First-principles data

According to DFT (PBEsol), a neutral missing gallium atom (VGa) (site 3 of 3) in Ga7Te10 [No. 155] (34-atom cell, Te-rich growth conditions) has an E_form of 0.94 eV.
At the SevenNet-l3i5 (machine-learned potential) level, the LiNbO3-type lithium tantalate(11-20) surface (7.8 Å thick film) shows a γ_surf of 1.21 J/m2.
At the SevenNet-l3i5+D3(BJ) (machine-learned potential) level, ScCdInO4 [R3m] (remark: without LO-TO splitting) shows a maximum zone-center phonon frequency (no LO-TO splitting) of 577 cm-1.
At the DFT (PBE) level, ordered In0.5Ga0.5P0.75As0.25 [No. 160] shows a unit-cell edge length a of 4.091 Å, a cell length c of 40.34 Å, a mass density of 4.574 g cm⁻³, an average nearest-neighbour interatomic distance of 2.470 Å and a shortest interatomic distance of 2.381 Å.